Computed values

Crystal & Space group & System & Method & Remark & Result \\
\hline
La2Ag3CuAl4 & P-4m2 & - & r2SCAN meta-GGA & - & D(E) averaged from about 0.4 eV below to about 0.4 eV above EF 0.578 states/eV per atom \\
full-Heusler MgPd₂Sb (110) surface & - & 11.4 Å film & r2SCAN meta-GGA & - & mean NN distance 2.734 Å; geometric slab thickness excluding atomic radii 9.455 Å; shortest nearest-neighbor distance 2.658 Å \\
Cs₃Te₂Se₂ (110) surface & P-1 & 13.1 Å film & GGA-PBEsol & - & surface formation energy 0.13 J m-2 \\
Zn₂Cl₃Br & Pmm2 & Al replacing Zn (next to 2 Br and 2 Cl), 1 in 8 & r2SCAN+D3(BJ)-ATM & - & theoretical largest gap near EF 3.350 eV; theoretical E_gap (HOMO-LUMO) 0.000 eV \\
lanthanum iridium phosphide La₃Ir₄P₄ & Immm & Au replacing Ir (4-fold site), 1 in 12 & r2SCAN meta-GGA & - & D(E) averaged from about 0.4 eV below to about 0.4 eV above EF 0.401 states/eV per atom \\
Zn₅Se₂Te₃ & Imm2 & - & M06-SX & - & theoretical Eg 2.00 eV \\
Hf₂BN & Cmcm & neutral Hf vacancy (5-fold site), 32-atom cell, from the pure elements & r2SCAN+SOC & doubtful: it includes the strain energy of another functional's geometry & energy of formation 2.23 eV \\
Cu-Au-Sn compound CuAu₅Sn₄ & - & (110) film, about 12 Å thick, with In for the outermost Sn & HSE06 hybrid DFT & - & theoretical Eg 0.00 eV \\